Calculated properties

Compound	Symmetry	Case	Functional	Remark	Result
ferroelectric Pca2_1 Hf$_{0.5}$Zr$_{0.5}$O$_{2}$(111) film sandwiched between Ru(0001) electrodes under short-circuit conditions	-	6 cation planes thick, ordered alloy, hcp Ru strained to fit the film, abrupt single-domain model, polarization counted from cubic fluorite, with Mo in place of all the outermost cations and 1 O added for each outermost cation at its top interface, polarized away from the top interface	TASK on r2SCAN+rVV10 geometries	not checked against measurements	E$_{⊥}$ in the film (normal to the film plane, negative if opposing P) -3.3 MV/cm
amorphous In-Ga-Zn oxide (In:Ga:Zn = 2:1:1)	-	Ga atom (bonded to 5 O; 3.37 Å from the defect) at an O vacancy with one H 3.1 Å away (charge -1; as H on metal; the missing O was bonded to 1 Ga and 2 Zn; the metals nearest to the vacant site are Zn at 1.6 Å, Ga at 1.6 Å, Zn at 2.2 Å, Zn at 2.6 Å and In at 3.3 Å)	r²SCAN	such values missed their lab check; a learned potential made the glass; the structure isn't a minimum in HSE06; it may ionize in a larger cell; metals trap two of the electrons, and in HSE06 such forms are almost never as stable as charge +1	⁷¹Ga quadrupolar coupling constant C_Q 14.0 MHz; quadrupole asymmetry parameter η 0.45
GaAs(110), with one OH on each top Ga and one H on each top As	-	etch step *Ga + *OH + HCl(g) + H2O(g) → *Ga-Cl + H2O(g) + H2O(g) (HCl turning OH into H2O, with H2O as the proton's relay), 1.35 nm² cell	rev-vdW-DF2//r2SCAN+rVV10	not checked against measurements; a higher saddle may lie on the way; a lower path may exist; the saddle covers only a later part of the step; the saddle covers only part of the step; the saddle may be that of another motion; the surface is metastable, as it has a lower form	reverse reaction barrier with the products still adsorbed 0.63 eV
CuCl$_{2}$(001)	-	reaction Cu(SMe2)2* + 2 Cl* → Cu vacancy + CuCl2(SMe2)2(g) at a top Cu atom (originally bonded to 4 Cl), 1.67 nm² cell	r2SCAN+rVV10	not checked against measurements; a lower magnetic state may exist; a state may be metastable	energy change on desorption of the etch product 2.04 eV
anatase TiO2	I41/amd	N on O's site, net spin 0 μB at charge +1 and 1 μB at charge 0, in a metastable form at charge +1	DD-r2SCAN	one charge is never the lowest (negative U); a lower electronic state was found; such barriers missed their lab check, and real ones can be far lower	height of the crossing point above the initial-state minimum in the configuration coordinate diagram, electron capture at q = +1 1.29 eV; E$_{b}$ (Marcus), electron capture, q = +1 1.63 eV
amorphous In-Ga-Zn oxide (In:Ga:Zn = 5:1:6)	-	O atom (bonded to 4 Zn; 3.21 Å from the defect) at an O vacancy holding one H (charge +1; as H on metal; the missing O was bonded to 2 In and 2 Zn; nearest metals Zn at 1.7 Å, In at 2.0 Å, In at 2.6 Å, Zn at 2.8 Å and Zn at 3.0 Å)	HSE06 on r2SCAN geometries	such values missed their lab check; a learned potential made the glass	electric quadrupole coupling constant C_Q of the O-17 nucleus 2.75 MHz
quartz (SiO$_{2}$)	P3$_{2}$21, trigonal	Ag atom occupying a Si lattice site (AgSi), net spin 1 μB at charge -2 and 0 μB at charge -3, in a metastable form at charge -2	DD-r2SCAN	an unsure charge correction	configuration-coordinate difference ΔQ between the q = -2 and q = -3 equilibrium geometries 11.39 amu^½ Å; maximum atomic displacement between charge states -2 and -3 0.95 Å
diamond (C)	-	substitutional Ag impurity (AgC), net spin 2 μB at charge +1 and 3 μB at charge 0	HISS	the spin is unsure; such values missed their lab check	photoluminescence linewidth at 0 K for recombination of a conduction-band electron with the defect in charge state +1 0.17 eV; emission FWHM at 0 K for hole capture in charge state 0 0.19 eV
amorphous InGaZnO$_{4}$	-	Ga atom (bonded to 4 O; 3.78 Å from the defect) at an O vacancy holding one H (charge -1; as H on metal; the missing O was bonded to 1 In, 1 Ga and 1 Zn; nearest metals Ga at 1.7 Å, Zn at 1.7 Å, In at 2.4 Å, Ga at 2.6 Å and In at 2.9 Å)	r²SCAN	not checked against measurements; a learned potential made the glass; it may ionize in a larger cell; metals trap two of the electrons, and in HSE06 such forms are almost never as stable as charge +1; without the cell's charged background, about 0.2 eV higher per unit of positive charge; with the core hole its sign may differ	ΔE$_{B}$(Ga 1s, initial state) with respect to the pristine-film Ga average -0.09 eV; initial-state contribution to the Ga 1s binding energy shift, referenced to the same atom with no defect present -0.15 eV
CoH(PF$_{3}$)$_{4}$/Al(N(CH$_{3}$)$_{2}$)3/H$_{2}$ thermal ALD process for CoAl on Al/Co-terminated CoAl(110)	-	doses: 10 Pa for 2 s then 100 Pa for 10 s then 100 Pa for 10 s, with 5 s purges	a mean-field microkinetic model on rev-vdW-DF2 (worse than guessing on published processes)	this model missed its lab check; growth from the precursor alone may be false; no growth of CoAl, with solid Co2P favoured; that may be false, as this functional puts deposition too far uphill	net Al atom uptake per ALD cycle at 200 °C 0.0081 atoms/nm²; net Co atom uptake per ALD cycle at 200 °C 0.0083 atoms/nm²
amorphous GeSe2	-	reaction Ge-Se + HCl → Ge-Cl + H-Se of one molecule with one Ge-Se bond, at one 2.5 Å bond picked for a low transition state, with the attacked Ge bonded to 3 Se, and the leaving Se to 2 Ge at an angle of 93° to the bond, with the molecule beside it, before it reacts	r2SCAN+rVV10	a learned potential made the glass	Bader effective charge of the Ge being attacked 0.70 e; Bader charge of the leaving selenium -0.56 e; q$_{Bader}$(Cl of the molecule) -0.35 e; QTAIM charge of the transferred H atom 0.32 e
a rearranged form of hydroxylated tetragonal SrTiO3(001), SrO-ended, with OH that bridge two Sr and lattice OH, after replacing 5.0 OH per nm² by Cl	-	1.21 nm² cell	HSE06//r2SCAN+rVV10	a rebuilt layer, which a real surface needn't reach	E$_{v}$ of the slab's upper half relative to E$_{vac}$ -7.29 eV; lowest unoccupied eigenvalue of the upper half of the slab, aligned to the vacuum level -3.52 eV
amorphous InGaZnO_x (In/Ga/Zn molar ratio 10/1/1)	-	O atom (bonded to 3 In and 1 Ga; 3.99 Å from the defect) at an O vacancy with one H 2.1 Å away (charge -1; as H on metal; the missing O was bonded to 3 In and 1 Zn; the metals nearest to the vacant site are In at 1.6 Å, In at 1.8 Å, Zn at 2.4 Å, In at 2.8 Å and In at 3.5 Å)	r²SCAN	not checked against measurements; a learned potential made the glass; it may ionize in a larger cell; metals trap two of the electrons, and in HSE06 such forms are almost never as stable as charge +1; without the cell's charged background, about 0.2 eV higher per unit of positive charge; with the core hole its sign may differ	ΔE$_{B}$(O 1s, initial state) with respect to the pristine-film O average 0.21 eV; initial-state contribution to the O 1s binding energy shift, referenced to the same atom with no defect present 0.04 eV
α-CaF$_{2}$	-	S at an interstitial site (S$_{i}$), in the lowest form on its migration path	HSE06	a rival form or path lies close; not checked against measurements	relaxation volume for q = +2, E$_{F}$ at the VBM 29.9 Å^3; V$_{rel}$ (q = +2, E$_{F}$ = CBM) 54.3 Å^3
zircon (ZrSiO$_{4}$)	-	Mo atom occupying a Zr lattice site (MoZr)	HSE06	-	minimum Mo–O interatomic distance in charge state -1 2.10 Å; molybdenum displacement from the lattice site in the -1 charge state 0.34 Å; minimum Mo–O interatomic distance in charge state -2 2.18 Å; molybdenum displacement from the lattice site in the -2 charge state 0.02 Å
F diffusion along the coincident-site Rh(111)/Al$_{2}$O$_{3}$(0001) heterointerface (Al-terminated α-Al$_{2}$O$_{3}$)	-	matched at 3:1 surface cells, rotated by 30°, Al2O3 strained by -2.2% and -2.2%	r²SCAN	this method missed its lab check; an idealized interface; the cell's two interfaces act on each other across the thin layer	activation energy for migration of the F–vacancy pair on Rh sites along [-101] 2.13 eV; activation energy for migration of the F–vacancy pair on Rh sites along [1-21] 2.13 eV
gaseous WO2I	-	name: iododioxotungsten	G0W0@ωB97X-D3(BJ)//ωB97X-D3(BJ)	not checked against measurements	ionisation energy of occupied level 1, counted from the highest, degenerate levels grouped 9.7 eV; ionisation energy of occupied level 2, counted from the highest, degenerate levels grouped 10.9 eV; ionisation energy of occupied level 3, counted from the highest, degenerate levels grouped 11.1 eV; ionisation energy of occupied level 4, counted from the highest, degenerate levels grouped 11.8 eV; ionisation energy of occupied level 5, counted from the highest, degenerate levels grouped 11.9 eV; ionisation energy of occupied level 6, counted from the highest, degenerate levels grouped 12.1 eV
homogeneous gas reaction in which InF₃ and SiCl(CH₃)₃ swap ligands to yield InClF₂ and SiF(CH₃)₃	-	-	transition-state theory with Eckart tunneling on CCSD(T)//ωB97X-D3(BJ)	not checked against measurements; overstated, as the saddle lies below the reactants; its basis overbinds saddles with such heavy atoms, so the barrier is probably too low	log₁₀[k$_{∞}$(100 °C)/(cm³ molec⁻¹ s⁻¹)] -9.7; log₁₀[k$_{∞}$(200 °C)/(cm³ molec⁻¹ s⁻¹)] -10.3; log₁₀[k$_{∞}$(300 °C)/(cm³ molec⁻¹ s⁻¹)] -11.0; log₁₀[k$_{∞}$(400 °C)/(cm³ molec⁻¹ s⁻¹)] -11.5
Ga on Hf's site near the interface of amorphous HfO2 on amorphous InGaZn4O7	-	1.2 Å into the amorphous HfO2 from interface 2, at a site bonded to 6 O	TASK	one site in one model; shallow levels aren't counted	equilibrium charge state for E$_{F}$ = E$_{VBM}$ of a-InGaZn$_{4}$O$_{7}$ 1 e; stable defect charge for the Fermi level at the bottom of the conduction band of amorphous InGaZn$_{4}$O$_{7}$ -1 e
pristine (010) surface of β-Ga$_{2}$O$_{3}$	-	ordered monolayer of the phosphonic acid C12H27O3P (R-PO(OH)2 → RPO3H* + H*, R = dodecyl, H* on a surface anion), 1.46 molecules per nm², 1 per cell	rev-vdW-DF2	protons moved, so the layer isn't quite the equation's product	number of gauche defects in the tails 1 per cell; mean number of surface anchoring bonds 2 per molecule; average adsorbate–substrate bond length d(O–Ga) 1.84 Å
H-covered Ge(001)-2×1	-	reaction SiHCl3(g) + H* → SiHCl2* + HCl(g) (exchange with a surface group; the molecule's Si atom gives one of its own H atoms to the leaving group, and takes the surface's) at a surface Sn atom next to Ge, 2.56 nm² cell	rev-vdW-DF2//r2SCAN+rVV10	not checked against measurements	ΔE‡ (from an intermediate) 1.60 eV; TS energy vs. separated reactants 1.24 eV; reverse activation barrier measured from the adsorbed final state 1.04 eV; E$_{a}$,overall incl. desorption (largest energy increase from any state to a later one) 1.60 eV
GaP	-	S atom occupying a P lattice site next to an O atom occupying a P lattice site (SP–OP), charge +1, spin 1/2, about Cs symmetry, nucleus: P with 4 Ga at 2.34 to 2.37 Å, 6.03 Å from the atom with the most spin	r2SCAN on HSE06 geometries	this charge is never the stable one; the isotropic part lacks core polarization	³¹P isotropic hyperfine interaction a$_{iso}$ 24.0 MHz; ³¹P dipolar HFC A$_{dip}$ (A∥ = A$_{iso}$ + 2A_dip) 4.37 MHz
zircon-type HfSiO$_{4}$	-	Ni$_{i}$ migration, path: the lowest for long-range travel along one line, charge +2	PBEsol	not checked against measurements	migration energy ΔE$_{m}$ 0.69 eV; migration volume ΔV$_{m}$ = ∂E$_{m}$/∂P 2.0 Å^3
(001)-(2×1) surface of Si with a Ge surface layer one atom thick, clean away from the reaction site	-	reaction Ge2H5* → GeH2* + GeH3* (decomposition of an adsorbed fragment; the group's GeH3 moves to a surface Ge atom that is three or more bonds from its site, and its Ge atom bonds to a surface Ge atom that is bonded to its site) at the two atoms of one dimer (Ge-Ge2H5 and Ge-H), 2.36 nm² cell	rev-vdW-DF2//r2SCAN+rVV10	not checked against measurements; the reference surface relaxed to a lower form	best-site reaction energy to the product, among the sites sampled -0.30 eV